Computed values

an adlayer of atomic N on Si-terminated ZrSi2(021) (axes c < a < b), 0.92 nm² cell / r²SCAN+rVV10//rev-vdW-DF2 (remark: not checked against measurements; the surface itself rearranges; lies above a mixture of thinner and denser layers in rev-vdW-DF2) / mean formation energy per adsorbate (6.6 per nm², against N2(g)): -1.09 eV / mean formation energy per adsorbate (8.7 per nm², against N2(g)): -1.07 eV / mean formation energy per adsorbate (10.9 per nm², against N2(g)): -1.16 eV / mean formation energy per adsorbate (16.4 per nm², against N2(g)): -1.18 eV
adsorbed F atoms on the Si-terminated RhSi(011) facet, MnP prototype, axis order b < a < c, 1.58 nm² cell / rev-vdW-DF2 (remark: not checked against measurements) / mean formation energy per adsorbate (0.6 per nm², against F2(g)): -4.31 eV / mean formation energy per adsorbate (2.5 per nm², against F2(g)): -4.29 eV / mean formation energy per adsorbate (5.1 per nm², against F2(g)): -4.21 eV